Simulation summary

[DFT (r2SCAN)] cubic NaLaTi2O6 (sodium lanthanum titanium oxide) [Fm-3m, no. 225]: formation energy per atom = -3.34 eV atom⁻¹
[PBE+D3] monoclinic Ag-Cu-Sn compound Ag5CuSn2 [Pm, no. 6]: density of states within about 0.2 eV of the Fermi energy = 0.263 states/eV per atom
[DFT (LDA)] tetragonal Se8SiTi3 [P-4m2, no. 115], under 1 GPa pressure: a = 4.314 Å, cell parameter along the c axis = 12.82 Å, mass density = 5.592 g/cm3, average distance from each atom to its closest neighbor = 2.474 Å, average distance from the Si site to its 4 nearest neighbors = 2.476 Å
[DFT-PBEsol] monoclinic Bi2ZrWO8 (bismuth zirconium tungsten oxide) [C2, no. 5], biaxial ε∥ = -2.4%, (010) plane: harmonic mean of the directional hole effective masses = 0.622 m_e, energy relative to the unstrained structure = 14.24 meV atom⁻¹, average in-plane normal stress (+ tensile, − compressive) = -7.067 GPa
[DFT (r2SCAN)] CoPt3AgCd3 [P4mm], on the lattice of CoAu3AgCd3: density of states within about 0.2 eV of the Fermi energy = 0.331 states/eV per atom, spin polarization near the Fermi level = -4.06 %, highest spin magnetic moment among all atomic sites = 2.120 Bohr magnetons
[DFT (r2SCAN)] orthorhombic H2Hg2O5Si [Imm2, no. 44]: atomic volume = 14.4 Å³/atom
[r²SCAN+D3(BJ)] 4H-Se2Sn, biaxial ε∥ = -1.5%, (0001) plane: theoretical energy gap = 0.52 eV; vs experimental value: unstrained Se2Sn (phase not stated): band gap 1.0 eV (single crystal, indirect)
[hybrid DFT (HSE06)] trigonal Mg3S2Se2Zn [P3m1, no. 156]: theoretical energy gap = 3.20 eV